Computed values

[r2SCAN+rVV10] W3Se2Te4 in No. 156, uniaxial strain ε = +1.6% along [1-100]: CBM effective mass = 0.43 m_e
[DFT (LDA)] Cs3SF in No. 221: CBM effective mass = 0.25 m_e
[mBJ] LaSc3O6 in No. 44, under biaxial strain of -0.5% in the (010) plane (remark: doubtful): CBM effective mass = 6.75 m_e
[r2SCAN+rVV10] Sn4H8N2S2 in No. 15, under biaxial strain of -2% in the (001) plane: CBM effective mass = 0.67 m_e
[DFT-PBEsol] Ga4Al2P3As3 in No. 6, uniaxial strain ε = +1.2% along [100] (remark: doubtful): CBM effective mass = 0.19 m_e
[vdW-DF-C09] Rb3NbO4 in No. 121, under biaxial strain of +3% in the (100) plane: CBM effective mass = 0.57 m_e
[DFT-r2SCAN] LuGaB2O6 in No. 148, under biaxial strain of +3% in the (0001) plane: CBM effective mass = 0.56 m_e
[DFT-r2SCAN] NaScSn2O6 in No. 123: CBM effective mass = 0.36 m_e
[rSCAN] TlVF8 in Amm2, +2% uniaxial strain along [001]: CBM effective mass = 0.58 m_e
[r2SCAN+rVV10] HfSn2SSe5 in No. 156, uniaxial strain ε = +1.5% along [1-100]: CBM effective mass = 0.42 m_e
[SG4] cubic SrSnO3 in No. 221, (111) plane strained biaxially by +3%, remaining dimensions unchanged: CBM effective mass = 0.15 m_e
[rev-vdW-DF2] ordered GeS0.25Se0.75 in No. 6: CBM effective mass = 0.25 m_e
[r2SCAN+rVV10] HfPtS2Se2 in No. 8: CBM effective mass = 0.41 m_e
[r2SCAN+rVV10] Cd2Mg6S5Te3 in No. 156, under biaxial strain of +0.5% in the (0001) plane: CBM effective mass = 0.28 m_e
[r2SCAN+D3(BJ)] C6H9N3S2 in No. 4, under biaxial strain of -2.4% in the (001) plane: CBM effective mass = 2.46 m_e
[rVV10] C8H6Br2N2 in No. 29: CBM effective mass = 1.58 m_e
[DFT-r2SCAN] InGa3Al4N8 in P3m1, at 6 GPa: CBM effective mass = 0.37 m_e
[r2SCAN+D3(BJ)] SNF3 in No. 62, pressure: 2 GPa: CBM effective mass = 0.78 m_e
[DFT-PBEsol] ZnGa2GeO6 in R3: CBM effective mass = 0.22 m_e
[DFT-PBEsol] BaSrP2F10 in No. 44, in the BaSrB2F10 lattice: CBM effective mass = 1.51 m_e
[PBEsol+D3(BJ)] C18H12N4 in P-1, at 0.5 GPa: CBM effective mass = 1.41 m_e
[DFT-PBEsol] Mg4SSe2Te in Pmm2, at 2 GPa: CBM effective mass = 0.21 m_e
[WC] Cs3MoO3H3 in R3: CBM effective mass = 1.06 m_e
[DFT-PBEsol] Cs4Au2AsSb in No. 38: CBM effective mass = 0.44 m_e
[DFT-HSE06] Al4CO4 in Cmc21, +6.75% shear strain between [010] and [100]: CBM effective mass = 0.39 m_e
[DFT (LDA)] HfS3 in No. 11, uniaxial strain ε = -1.5% along [100]: CBM effective mass = 0.59 m_e
[GLLB-SC] Th3P4-type Hf3N4, uniaxially strained by +2.4% along [111], zero transverse strain: CBM effective mass = 0.46 m_e
[DFT-r2SCAN] RuFeP4 in P2/m, +2% biaxial strain in the (001) plane, other dimensions held: CBM effective mass = 1.17 m_e
[DFT-r2SCAN] LuTaO4 in No. 88, pressure: 20 GPa: CBM effective mass = 1.99 m_e
[DFT-r2SCAN] Mg2AlTaO6 in No. 146 (remark: doubtful): CBM effective mass = 2.61 m_e
[HSE06+D3(BJ)] C2H6Cl5TaTe in No. 36 (remark: doubtful): CBM effective mass = 4.66 m_e
[SG4] Pb2Zn2S3Te in No. 38, in the Pb2Cd2S3Te lattice: CBM effective mass = 0.62 m_e